Calculated properties

iridium monosilicide (IrSi) (Pnma), interstitial Br (Br_i) diffusion, in its equilibrium configuration Br kicks out a host Si atom and occupies its site by RPBE on rescaled r2SCAN geometries (remark: not checked against measurements; the lowest interstitial has a host atom off its site, which may take a high barrier to reach; the small cell strains the interstitial, raising its energy; the small cell strains the saddle, raising its energy) → Em (3D diffusion, without ZPE) 1.53 eV, activation energy for three-dimensional migration including r2SCAN zero-point energy 1.53 eV
pentatitanium trisilicide (Ti5Si3) (P63/mcm), interstitial F (F_i) diffusion by RPBE on rescaled r2SCAN geometries (remark: not checked against measurements) → Em (3D diffusion, without ZPE) 4.04 eV, activation energy for three-dimensional migration including r2SCAN zero-point energy 4.04 eV
RhSi (Pnma), Ar migration by the interstitial mechanism, at rest Ar takes a site of Si and pushes that atom out by RPBE on rescaled r2SCAN geometries (remark: not checked against measurements; the small cell strains the interstitial, raising its energy; the small cell strains the saddle, raising its energy; a lower path may have been missed) → Em (3D diffusion, without ZPE) 1.56 eV, activation energy for three-dimensional migration including r2SCAN zero-point energy 1.54 eV
ScAl (Pm-3m), interstitial B (B_i) diffusion by r2SCAN+rVV10 on rescaled r2SCAN geometries (remark: not checked against measurements; the whole cell distorts at a saddle, so it may depend much on the cell's size) → Em (3D diffusion, without ZPE) 0.73 eV, activation energy for three-dimensional migration including r2SCAN zero-point energy 0.68 eV
Ni2Si (Pnma), S migration by the interstitial mechanism by PBEsol on rescaled r2SCAN geometries (remark: not checked against measurements; the small cell strains the interstitial, raising its energy; the small cell strains the saddle, raising its energy; an unconverged hop may be higher) → Em (3D diffusion, without ZPE) 0.52 eV, activation energy for three-dimensional migration including r2SCAN zero-point energy 0.51 eV